DFT results

Crystal	Space group	System	Theory	Remark	Result
TiCoGe (titanium cobalt germanide)	P-62m	biaxially strained by +3.6% in the (0001) plane, cell otherwise fixed	r²SCAN	doubtful: the cells may be in different spin or electronic states, so their differences needn't come from the stated change	density of states within about 0.2 eV of the Fermi energy 0.583 states/eV per atom; spin polarisation in the vicinity of the Fermi level -3.35 %; maximum spin magnetic moment on a single atom 1.391 μB; E$_{strained}$ − E$_{unstrained}$ 14.66 meV per atom; mean in-plane stress σ$_{∥}$ (positive = tensile) 5.932 GPa
Ba$_{2}$AgAuO$_{4}$ (barium silver gold oxide)	C2/m	-	MACE-MPA-0 (machine-learned potential)	-	formation energy -1.57 eV atom⁻¹
Na2TiTeO6	Fm-3m	-	DD-r2SCANH	-	theoretical bandgap energy 4.13 eV
Sr$_{4}$TiSnO$_{8}$ (strontium titanium tin oxide)	C2/m	-	r²SCAN	-	theoretical density 5.390 g/cc; average nearest-neighbor distance ⟨d$_{NN}$⟩ 2.114 Å; unit-cell parameter a 12.61 Å; cell parameter along the b axis 5.612 Å; c 5.617 Å; lattice angle β of the conventional cell 90.00 °
Cd2SPo	I-42d	-	r²SCAN	-	formation energy -0.56 eV atom⁻¹
CuGaC$_{4}$P$_{3}$N	R3m	-	r²SCAN	-	CBM effective mass 2.02 m0
YZnSi (yttrium zinc silicide)	I4$_{1}$md	with the lattice vectors of LaZnSi	GGA-PBEsol	-	ρ$_{0}$ × λ (∥ c) 18.20 10⁻¹⁶ Ω m²
Sc$_{2}$InGaO$_{6}$ (scandium indium gallium oxide)	P-3m1	uniaxial [0001] strain of -3%	GGA-PBEsol	-	E$_{strained}$ − E$_{unstrained}$ 8.262 meV per atom; uniaxial stress σ (positive in tension) -7.048 GPa
LiRhS$_{2}$ (lithium rhodium sulfide)	P-3m1	[0001]–[1-100] shear strain: +4.5%	r2SCAN+D3(BJ)	-	min. optical phonon freq. at Γ (imag. as negative) 154.1 cm^-1; mean electronic dielectric constant ε$_{∞}$ 12.02; n$_{∞}$ (orientational average) 3.467
Sb$_{4}$S$_{3}$SeTe$_{2}$	R3m	[11-20]–[1-100] shear strain: +1.8%	r2SCAN+D3(BJ)-ATM	-	theoretical smallest direct gap 0.293 eV
BeO	P42/mnm	-1% uniaxial strain along [110]	HSE	-	mean lateral strain ε$_{lat}$ 0.188 %
intermetallic ZrTiNi	P4/nmm	-	BLYP	-	formation energy -0.30 eV atom⁻¹